Calculated properties

| Formula | Space group | Case | Theory | Interatomic distance d_F–Si from the defect F, averaged over 2 adjacent Si atoms [Å] |
|---|---|---|---|---|
| 4H-SiC | P63mc | F on C's site next to a vacancy of Si, 4H polytype, charge 0, C1 but nearly Cs symmetry | PBEsol at r2SCAN's lattice | 1.944 |